Simulation summary

Task: estimate the MACE-MPA-0 (machine-learned potential) result for KAg2SbSe4 in No. 121 (-1% biaxial strain in the (100) plane).
Answer: strain energy E_s -2.904 meV atom⁻¹ and average in-plane stress (σ_xx + σ_yy)/2 (tensile > 0) 0.363 GPa

Q: What does DFT-HSE06 give for TiAu2 in No. 10?
A: The magnetic moment is 0.58 μ_B/atom.